Simulation summary

Ga4Cl7 (R-3m) was studied in PET-OMat-S (machine-learned potential), where its volume per atom equals 29.4 Å^3/atom.